Calculated properties

According to r²SCAN, from the optical spectrum, YNiSi3 (Cmmm) (wavelength: 200, thickness: 10) has a plasma energy of the free electrons of 4.19 eV.
At the DD-RSH-CAM level, Li2MgH4 (I4/mmm) shows a calculated excess of the least direct gap over the band gap by DD-RSH-CAM of 0.29 eV.